Computed values

HSE06 run on α-alumina [R-3c], C-Si pair (C_Al–Si_Al), charge +1, spin 1/2, about C3 symmetry, nucleus: Al with 6 O at 1.80 to 2.14 Å, 3.12 Å from the atom with the most spin, mean of 3 alike (remark: the isotropic part lacks core polarization) finished: smallest-magnitude principal value of the ²⁷Al hyperfine tensor = 14.1 MHz, intermediate-magnitude principal value of the ²⁷Al hyperfine tensor = 14.3 MHz, ²⁷Al principal hyperfine constant A_ii (largest in magnitude) = 18.7 MHz
HSE06 run on aluminum nitride, O-Ti pair (O_N–Ti_Al), charge +1, spin 1/2, about Cs symmetry, nucleus: Al with 4 N at 1.87 to 1.90 Å, 3.16 Å from the atom with the most spin, mean of 2 alike (remark: the isotropic part lacks core polarization) finished: smallest-magnitude principal value of the ²⁷Al hyperfine tensor = 10.2 MHz, intermediate-magnitude principal value of the ²⁷Al hyperfine tensor = 10.7 MHz, ²⁷Al principal hyperfine constant A_ii (largest in magnitude) = 13.5 MHz